Simulation summary

Q: What does B2GP-PLYP-D3(BJ)//ωB97X-D3(BJ) give for the gas-phase dissociation Hf(MeCp)(NMe2)3 → Hf(MeCp)(NMe2)2 + NMe2 (remark: not checked against measurements)?
A: The bond strength (BDE, 0 K) is 4.00 eV.

Task: estimate the r²SCAN result for a suspended (111)-oriented film, 0.62 nm in thickness, of NiSi2 [#225] (6 atomic planes, both sides ending in Si 0.78 Å above the adjacent Ni plane as cut, ordered N overlayer adsorbed on the upper side at 8 atoms nm⁻², current in the [1-21] direction at 300 K) (remark: not checked against measurements; the adsorbed layer is unstable against desorbing as molecules; for the clean film: a slightly lower magnetic state may exist).
Answer: ballistic conductance relative to the clean film along the same crystal direction 0.864

Q: What does HSE06-D3(BJ)//r²SCAN+rVV10 with a CCSD(T) cluster correction give for the reaction Cl* + H* → HCl(g) (recombinative desorption) at the two atoms of the upper terrace's last dimer (Si-Cl and Si-H) on otherwise H-covered Si(001)-2×1 with rebonded SB steps (4.73 nm² cell) (remark: r2SCAN+rVV10 missed its lab check on barriers; a bare dimer is flat rather than buckled in some state)?
A: The activation energy is 2.75 eV and the reverse reaction barrier relative to the adsorbed product state is 0.08 eV.

Q: What does DLPNO-CCSD(T)/CBS//B3LYP-D4 plus ωB97M-V/SMD solvation give for the aqueous reaction H3PO4 + Sc(OH)2(NHSc(OH)2(H2O))(H2O) → Sc(OH)2(OP(O)(OH)2)(H2O) + Sc(OH)2(NH2)(H2O) (undissociated species, c = 1 mol/L, pure H2O as implicit solvent only) (remark: checked against only a few measurements)?
A: The Gibbs free energy change for the reaction at 25 °C is -107.6 kJ mol⁻¹.